| Crystal | Space group | Theory | Result |
|---|---|---|---|
| monoclinic FeGe2F6 | C2/c | r2SCAN+U+rVV10 | C44 21.4 GPa; C55 8.4 GPa; C66 25.2 GPa; C15 -11.4 GPa; C25 -6.5 GPa; C35 -12.7 GPa |
| tetragonal Sr4Mg3Ga | P4/mmm | r2SCAN | C11 36.4 GPa; C12 16.0 GPa; C13 18.4 GPa; C33 31.5 GPa; C44 24.9 GPa; C66 19.9 GPa |